Computed values

| Compound | Symmetry | System | Functional | Remark | Result |
|---|---|---|---|---|---|
| Cs$_{2}$KTiF$_{6}$ | Fm-3m, no. 225 | (111) biaxial strain, ε$_{∥}$ = -2.25%, ε$_{⊥}$ = 0 | r²SCAN | doubtful: the cells may be in different spin or electronic states, so their differences needn't come from the stated change | near-Fermi-level density of states (DOS, window half-width ≈ 0.2 eV) 0.557 states/eV per atom; elastic strain energy -1.901 meV atom⁻¹ |
| Sc$_{2}$OS$_{2}$ | P4/nmm, no. 129 | +1.2% biaxial strain parallel to (001) | GGA-PBEsol | - | near-Fermi-level density of states (DOS, window half-width ≈ 0.2 eV) 0.192 states/eV per atom; elastic strain energy 3.118 meV atom⁻¹; average in-plane stress (tensile positive) 2.524 GPa |
| Hf$_{2}$NbSe$_{2}$Te$_{4}$ | P3m1, no. 156 | (0001) biaxial strain, ε$_{∥}$ = +4.5%, ε$_{⊥}$ = 0 | rev-vdW-DF2 | - | near-Fermi-level density of states (DOS, window half-width ≈ 0.2 eV) 0.434 states/eV per atom; elastic strain energy 33.88 meV atom⁻¹; average in-plane stress (tensile positive) 4.107 GPa |
| NbV$_{5}$ | P-3m1, no. 164 | under uniaxial strain of -1% in the [0001] direction | GGA-PBEsol | - | near-Fermi-level density of states (DOS, window half-width ≈ 0.2 eV) 1.584 states/eV per atom; elastic strain energy 0.225 meV atom⁻¹; σ$_{uniaxial}$ (tensile > 0) -0.829 GPa |
| Pt2NiIrAl6 | P3m1 | - | HSE | - | near-Fermi-level density of states (DOS, window half-width ≈ 0.2 eV) 0.236 states/eV per atom |
| Hg$_{5}$Cu$_{3}$ | P4/mmm, no. 123 | - | GAM | doubtful: it relaxed to a cell whose proportions differ from the given one's by over 8% | near-Fermi-level density of states (DOS, window half-width ≈ 0.2 eV) 0.351 states/eV per atom |
| Nb$_{4}$Ta$_{3}$Mo$_{2}$ | P-3m1, no. 164 | under 8 GPa | HSE | doubtful | near-Fermi-level density of states (DOS, window half-width ≈ 0.2 eV) 0.796 states/eV per atom |
| Sc$_{2}$Rh$_{4}$ZnSn | R-3m, no. 166 | - | HSE | - | near-Fermi-level density of states (DOS, window half-width ≈ 0.2 eV) 0.120 states/eV per atom |
| VAu | P4/mmm | -3% uniaxial strain along [001] | rSCAN | - | near-Fermi-level density of states (DOS, window half-width ≈ 0.2 eV) 1.214 states/eV per atom; average electron speed at the Fermi level 3.462 10⁵ m/s |
| CaPdSnGe | R3m, no. 160 | - | vdW-DF2 | - | near-Fermi-level density of states (DOS, window half-width ≈ 0.2 eV) 0.470 states/eV per atom; average electron speed at the Fermi level 5.118 10⁵ m/s |
| Pt$_{2}$Si$_{3}$ | P6$_{3}$/mmc, no. 194 | - | LAK | - | near-Fermi-level density of states (DOS, window half-width ≈ 0.2 eV) 0.246 states/eV per atom |
| TaNi$_{2}$Zn$_{3}$ | P4/mmm, no. 123 | - | r2SCAN+rVV10 | - | near-Fermi-level density of states (DOS, window half-width ≈ 0.2 eV) 0.475 states/eV per atom |
| Zn$_{2}$Fe$_{3}$Ge | R-3m, no. 166 | same cell size and shape as Mg$_{2}$Fe$_{3}$Ge | r²SCAN | - | near-Fermi-level density of states (DOS, window half-width ≈ 0.2 eV) 0.753 states/eV per atom; spin polarization ratio near the Fermi energy -38.58 %; maximum atom-resolved spin moment 2.574 Bohr magnetons |
| Ta$_{2}$WN$_{3}$ | P-6, no. 174 | - | r²SCAN | - | near-Fermi-level density of states (DOS, window half-width ≈ 0.2 eV) 0.365 states/eV per atom |
| In$_{3}$BN$_{3}$P | Cm, no. 8 | - | r²SCAN | - | near-Fermi-level density of states (DOS, window half-width ≈ 0.2 eV) 0.045 states/eV per atom |
| D022 Pd$_{3}$In | - | - | WC | - | near-Fermi-level density of states (DOS, window half-width ≈ 0.2 eV) 0.441 states/eV per atom; average electron speed at the Fermi level 5.928 10⁵ m/s |
| Cd3N2 | R-3c | - | vdW-DF-cx | - | near-Fermi-level density of states (DOS, window half-width ≈ 0.2 eV) 0.137 states/eV per atom |
| Y$_{4}$Ir$_{3}$Au | P4/mmm, no. 123 | under 3 GPa | r²SCAN | doubtful | near-Fermi-level density of states (DOS, window half-width ≈ 0.2 eV) 0.373 states/eV per atom |
| Ti$_{4}$GaSiC$_{2}$ | P-6m2, no. 187 | - | HSE | - | near-Fermi-level density of states (DOS, window half-width ≈ 0.2 eV) 0.275 states/eV per atom |
| MgNi$_{2}$Ga | Fm-3m, no. 225 | - | HSE | - | near-Fermi-level density of states (DOS, window half-width ≈ 0.2 eV) 0.428 states/eV per atom; average electron speed at the Fermi level 7.645 10⁵ m/s; elastic stiffness constant C$_{11}$ 131.3 GPa; elastic stiffness constant C$_{12}$ 131.6 GPa; elastic stiffness constant C$_{44}$ 86.47 GPa |
| Fe$_{3}$Zn | Fm-3m, no. 225 | - | GGA-PBEsol | - | near-Fermi-level density of states (DOS, window half-width ≈ 0.2 eV) 1.044 states/eV per atom; average electron speed at the Fermi level 1.983 10⁵ m/s; spin polarization ratio near the Fermi energy -59.23 %; maximum atom-resolved spin moment 2.277 Bohr magnetons |
| Co2 Nb1 Ru4 W1 | #25 | - | r²SCAN | - | near-Fermi-level density of states (DOS, window half-width ≈ 0.2 eV) 0.880 states/eV per atom |
| Zr4Ti2NbBi | Amm2 | - | HSE | - | near-Fermi-level density of states (DOS, window half-width ≈ 0.2 eV) 0.650 states/eV per atom |
| Hf$_{4}$TiMo | Amm2, no. 38 | under 8 GPa | r2SCAN+SOC | - | near-Fermi-level density of states (DOS, window half-width ≈ 0.2 eV) 1.061 states/eV per atom |